The N-As pair (N(O)–As(Si)) in low quartz (silicon dioxide) (charge -1, spin 1/2, about C1 symmetry) was studied in r²SCAN on HSE06 geometries (remark: this charge is never the stable one), where its net spin on all the As atoms equals 0.37 electrons, its net spin on all the N atoms equals 0.10 electrons, its net spin on all the O atoms equals 0.51 electrons and its net spin on all the Si atoms equals 0.02 electrons.